At the DFT-PBEsol level, GeSi2O6 (space group C2) (-0.8% biaxial strain in the (100) plane) (remark: doubtful) shows a directionally averaged hole effective mass (harmonic mean) of 3.342 mₑ.
According to GLLB-SC, a 2D sheet of ordered Sn0.5Ge0.5S0.5Se0.5 (+1% uniaxial strain along a shortest lattice vector) has a directionally averaged hole effective mass (harmonic mean) of 0.175 mₑ.
At the PBE+U level, ilmenite-type MnNiO3 shows a directionally averaged hole effective mass (harmonic mean) of 1.335 mₑ and a largest local spin magnetic moment μ_spin of 2.925 Bohr magnetons. Measurements on it find an ordered moment of 2.2 μB (for Mn, neutron diffraction).
According to DFT-r2SCAN, Pb4S2SeTe (space group R3m) (remark: doubtful) has a directionally averaged hole effective mass (harmonic mean) of 0.157 mₑ.
At the DFT-PBEsol level, kotoite-type Mg3B2O6 (-4.5% biaxial strain in the (010) plane, other dimensions held) shows a directionally averaged hole effective mass (harmonic mean) of 2.474 mₑ, an elastic strain energy of 48.81 meV per atom and a mean in-plane stress (negative in compression) of -20.16 GPa.
At the DFT-PBEsol level, BaAl2SnO6 (space group R32) (at 6 GPa) (remark: doubtful: the gap is so narrow that the bands may be inverted) shows a directionally averaged hole effective mass (harmonic mean) of 0.959 mₑ.
At the LDA+U level, BiFeO3 (space group P4mm) (+1.6% biaxial strain in the (001) plane) shows a directionally averaged hole effective mass (harmonic mean) of 2.099 mₑ and a largest local spin magnetic moment μ_spin of 3.984 Bohr magnetons. In the lab, unstrained BiFeO3 (perovskite, R3c) shows an ordered moment of 3.7 μB (for Fe, neutron diffraction).
According to MS2, cubic KCdF3 (space group Pm-3m) (remark: doubtful) has a directionally averaged hole effective mass (harmonic mean) of 0.978 mₑ.
According to DFT-PBE, Li2TaNbO6 (space group C2) (-1% uniaxial strain along [001]) (remark: doubtful) has a directionally averaged hole effective mass (harmonic mean) of 1.425 mₑ.
At the DFT-r2SCAN level, SnSi6C7 (space group R3m) (+1% biaxial strain in the (0001) plane) shows a directionally averaged hole effective mass (harmonic mean) of 0.611 mₑ, an elastic strain energy of 3.635 meV per atom and a mean in-plane stress (negative in compression) of 5.264 GPa.
At the DFT-PBE level, SnGe3O8 (space group Cmmm) (-3% uniaxial strain along [001]) shows a directionally averaged hole effective mass (harmonic mean) of 1.440 mₑ, an elastic strain energy of 11.23 meV per atom and an axial stress under uniaxial loading (tensile positive) of -11.61 GPa.
At the LAK level, LaCo3B4O12 (space group R32) (+1% biaxial strain in the (0001) plane) (remark: doubtful) shows a directionally averaged hole effective mass (harmonic mean) of 2.541 mₑ.
At the PBEsol+D3 level, demicheleite-(I) (BiSI) (space group Pnma) shows a directionally averaged hole effective mass (harmonic mean) of 0.438 mₑ.
At the DFT-PBE level, HfSiC2 (space group P63mc) (remark: doubtful) shows a directionally averaged hole effective mass (harmonic mean) of 1.139 mₑ.
At the DFT-r2SCAN level, WN2 (space group Fd-3m) (remark: doubtful) shows a directionally averaged hole effective mass (harmonic mean) of 0.350 mₑ.
According to GLLB-SC, SnCl4 (space group P2/c) (remark: doubtful) has a directionally averaged hole effective mass (harmonic mean) of 2.472 mₑ.
According to DFT-PBEsol, Mg5Cd2O7 (space group R-3m) (remark: doubtful) has a directionally averaged hole effective mass (harmonic mean) of 0.949 mₑ.
According to DFT-PBE, K2AuCl3 (space group P-3m1) (remark: doubtful) has a directionally averaged hole effective mass (harmonic mean) of 1.540 mₑ.
According to DFT-PBE, Mg6ZnS7 (space group R-3m) (-0.75% uniaxial strain along [0001]) has a directionally averaged hole effective mass (harmonic mean) of 0.985 mₑ, an elastic strain energy of 0.433 meV per atom and an axial stress under uniaxial loading (tensile positive) of -0.986 GPa.
At the DFT-r2SCAN level, ordered Mg0.5Hg1.5GeSe4 (space group C2) (remark: doubtful) shows a directionally averaged hole effective mass (harmonic mean) of 0.298 mₑ.
According to DFT-PBE, Sr2InTaO6 (space group P4/mmm) (remark: doubtful) has a directionally averaged hole effective mass (harmonic mean) of 0.632 mₑ.
According to DFT-PBE, ordered InTe0.5S0.5 (space group Cm) has a directionally averaged hole effective mass (harmonic mean) of 0.885 mₑ and a total-energy difference E − E(ordered Pmn21) of -3.039 meV per atom.
At the RPBE level, a sheet of W2Se3Te (+1.6% biaxial strain in its plane) shows a directionally averaged hole effective mass (harmonic mean) of 0.429 mₑ.
According to GLLB-SC, pyrite-type RuS2 (space group Pa-3) (at 9 GPa) (remark: doubtful) has a directionally averaged hole effective mass (harmonic mean) of 1.052 mₑ.